Simulation summary

ZrBi (space group P213) was studied in DFT-PBEsol, where its density of states within about 0.4 eV of the Fermi level equals 0.501 states/eV per atom.